At the r²SCAN level, SrNi$_3$As$_2$ (space group C2/m, #12) shows a bulk modulus K of 80 GPa.
According to r²SCAN, Mg8Ir2In (space group C2/m) has a bulk modulus K of 47 GPa.
At the r2SCAN+rVV10 level, AgZnGaSe$_3$ (space group Cm, #8) shows a bulk modulus K of 63 GPa.
According to r²SCAN, VAu8 (space group I4/mmm) has a bulk modulus K of 146 GPa.
According to r²SCAN, La2Au2Sn (space group P4/mbm) has a bulk modulus K of 74 GPa.
According to r2SCAN+rVV10, K$_6$OSe$_2$ (space group P$\bar{3}$m1, #164) has a bulk modulus K of 22 GPa.
At the r²SCAN level, IrGa$_2$Al (space group Cmcm, #63) shows a bulk modulus K of 130 GPa.
At the r2SCAN+U level, ZnCoIrO$_6$ (space group P$\bar{3}$1c, #163) shows a bulk modulus K of 157 GPa.